First-principles data

crystal & space group & system & theory & remark & highest zone-center phonon [cm⁻¹] \\
\hline
trigonal AsGaInP & P3m1 & (0001) biaxial strain, ε = -2.4% & PBEsol & without LO-TO splitting & 325 \\